Calculated properties

* amorphous oxide with a metal composition of In:Ga:Zn = 2:1:3, O atom (bonded to 1 In and 3 Zn; 3.21 Å from the defect) at interstitial H (charge -1; as a hydroxyl; nearest metals Zn at 2.5 Å, Zn at 2.6 Å, In at 2.7 Å, In at 2.9 Å and Zn at 2.9 Å): r2SCAN meta-GGA (remark: not checked against measurements; a learned potential made the glass; it may ionize in a larger cell; metals trap two of the electrons, and in HSE06 such forms are almost never as stable as charge +1; without the cell's charged background, about 0.2 eV higher per unit of positive charge; with the core hole its sign may differ) O 1s binding energy shift in the initial-state approximation, relative to the O mean in the pristine film -0.72 eV, ΔE_B(O 1s, initial state) with respect to the same site in the defect-free cell 0.00 eV